Calculated properties

formula  symmetry  case  experiment  method  remark  result
NbRuRhCu  Pmmm  -  -  DFT-HSE06  -  lowest optical-branch frequency at the BZ center (negative for an imaginary mode) 125.0 cm^-1
BaCd2S3  Immm  -  -  DFT-HSE06  -  lowest optical-branch frequency at the BZ center (negative for an imaginary mode) -135.2 cm^-1
monoclinic gallia  -  +1.2% biaxial strain in the (100) plane  unstrained Ga2O3 (β, C2/m): electronic permittivity 3.6, refractive index 1.95 (at 589 nm)  DFT-r2SCAN  -  lowest optical-branch frequency at the BZ center (negative for an imaginary mode) 110.1 cm^-1; mean electronic dielectric constant ε∞ 3.801; n∞ (orientational average) 1.950
ordered Mg0.5Zn0.5O  R3m  +2% biaxial strain in the (0001) plane  -  DFT-PBEsol  -  lowest optical-branch frequency at the BZ center (negative for an imaginary mode) 121.1 cm^-1; average κL at 300 K 37.27 W/m-K; κL perpendicular to c at 300 K 43.07 W/m-K; κph ∥ c at 300 K 25.69 W/m-K; average κL at 300 K (isotopically pure) 40.09 W/m-K
ordered Ga0.75Al0.25As0.5Sb0.5  Pmm2  -  -  DFT (LDA)  -  lowest optical-branch frequency at the BZ center (negative for an imaginary mode) 46.51 cm^-1
MgZn2In2O6  R3m  -  -  DFT-r2SCAN  -  lowest optical-branch frequency at the BZ center (negative for an imaginary mode) 56.63 cm^-1; mean electronic dielectric constant ε∞ 4.072; n∞ (orientational average) 2.018
ZnPbP2  I-42d  -  -  GAM  -  lowest optical-branch frequency at the BZ center (negative for an imaginary mode) 68.11 cm^-1
MnNi2Ga  P4/mmm  -  -  DFT-PBEsol  -  lowest optical-branch frequency at the BZ center (negative for an imaginary mode) 168.7 cm^-1
Hf2MgN  Cmcm  on the lattice of Hf2ZnN  -  DFT-r2SCAN  -  lowest optical-branch frequency at the BZ center (negative for an imaginary mode) 92.31 cm^-1
Ti2PdTe3Se3  R3  on the lattice of PdPt2Te3Se3  -  rVV10  -  lowest optical-branch frequency at the BZ center (negative for an imaginary mode) 61.63 cm^-1
V4CrFe  P4/mmm  -1% biaxial strain in the (001) plane  -  DFT-HSE06  -  lowest optical-branch frequency at the BZ center (negative for an imaginary mode) 127.6 cm^-1
AsSeCl  R3m  -  -  PET-OMAD-S+D3(BJ) (machine-learned potential)  -  lowest optical-branch frequency at the BZ center (negative for an imaginary mode) 119.5 cm^-1; average κL at 300 K 4.100 W/m-K; κL perpendicular to c at 300 K 5.504 W/m-K; κph ∥ c at 300 K 1.292 W/m-K; average κL at 300 K (isotopically pure) 4.145 W/m-K
lanthanum diselenide (LaSe2)  C2/m  -  -  DFT-r2SCAN  -  lowest optical-branch frequency at the BZ center (negative for an imaginary mode) 56.70 cm^-1
ZrHf2B6  P6/mmm  -  -  PET-OMat-S (machine-learned potential)  -  lowest optical-branch frequency at the BZ center (negative for an imaginary mode) 173.7 cm^-1
ordered Ta0.5Nb1.5Ni  Amm2  -  -  DFT-r2SCAN  -  lowest optical-branch frequency at the BZ center (negative for an imaginary mode) 114.8 cm^-1
Na2GeN2  I4/mmm  +1.5% biaxial strain in the (100) plane, other dimensions held  -  DFT-HSE06  -  lowest optical-branch frequency at the BZ center (negative for an imaginary mode) 99.68 cm^-1
Nb3Ir  Pm-3n  +1% biaxial strain in the (001) plane  -  DFT-r2SCAN  -  lowest optical-branch frequency at the BZ center (negative for an imaginary mode) 109.5 cm^-1
SrCa4CdTe6  C2/m  -  -  HISS+SOC  -  lowest optical-branch frequency at the BZ center (negative for an imaginary mode) 29.44 cm^-1
lithium iodide (LiI)  P6_3/mmc  -  LiI (Fm-3m): electronic permittivity 3.8, refractive index 1.96 (at 470 nm, Eu-activated)  r²SCAN+D3(BJ)-ATM  -  lowest optical-branch frequency at the BZ center (negative for an imaginary mode) -106.9 cm^-1; mean electronic dielectric constant ε∞ 3.224; n∞ (orientational average) 1.796; signed birefringence (nε − nω) 0.102
Al2AsPSe6Te2  P1  on the lattice of Ga2AsPSe6Te2  -  DFT-PBEsol  -  lowest optical-branch frequency at the BZ center (negative for an imaginary mode) 32.01 cm^-1
CrNi2  Cmcm  on the lattice of WNi2  -  SevenNet-0 (machine-learned potential)  -  lowest optical-branch frequency at the BZ center (negative for an imaginary mode) 75.18 cm^-1
Hf3C2N  P-3m1  +5.4% shear strain between [0001] and [1-100]  -  DFT-r2SCAN  -  lowest optical-branch frequency at the BZ center (negative for an imaginary mode) 98.04 cm^-1
Ti2Pb  P6_3/mmc  -  -  vdW-DF3-opt2  -  lowest optical-branch frequency at the BZ center (negative for an imaginary mode) 35.24 cm^-1
Se2Te  C2  -  -  r²SCAN+D3(BJ)  doubtful: it relaxed to a cell whose proportions differ from the given one's by over 8%  lowest optical-branch frequency at the BZ center (negative for an imaginary mode) 103.1 cm^-1